Computed values

Compound; Case; Theory; Remark; Result
layered hexagonal (held flat) Zn0.67Mg0.33O with uncompensated vacancies on 6.25% of the O sites; stress-free, one quasi-random Zn32Mg16O45 cell; r2SCAN+rVV10; -; "mean Bader charge of Zn 1.17 e; mean Bader charge of Mg 1.74 e; mean Bader charge of O -1.45 e"
gas-phase reaction SiCl3CH3 → SiCl2CH3 + Cl; -; RPBE//PBE0-D3(BJ); not checked against measurements; reaction enthalpy at 298 K 420.6 kJ/mol
AlBr2I adsorbed on Al-terminated Al3Ti(110); -; rev-vdW-DF2; this method missed its lab check; "adsorption energy (negative if bound) -2.28 eV; formation energy (against Al(s), HBr(g), HI(g) and H2(g)) -5.18 eV"
perovskite-phase SrTiO₃ with Ba occupying 3 of the Sr sites in 4 formula units; lowest arrangement found, (111) film at -2% biaxial strain, space group Pm, pseudocubic axes a ≤ b ≤ c; DFT (PBEsol); "the same calculation in PBEsol on the r2SCAN+rVV10 structure missed its lab check; for one orientation of the dopants"; "optical permittivity along a 6.29; optical permittivity along b 6.26; optical permittivity along c 6.26"